Computed values

compound  symmetry  case  theory  remark  adsorption energy per Cl atom (against ½ Cl2, negative if bound, without zero-point energy) [eV]
Cu  Fm-3m  substrate-free layer, 1.24 nm thick, parallel to the (111) plane, thickness: 6 atomic layers, adsorbate: Cl (ordered, top side only), coverage: 9 atoms/nm²  RPBE on rescaled r²SCAN geometries  not checked against measurements; the adsorbed atoms are so close that they probably repel and overlap  -0.57